DFT results

compound, space group, theory, magnetic moment per atom [μB per atom]
Ta2AlSi2, P4/mbm, DFT-r2SCAN, 0.00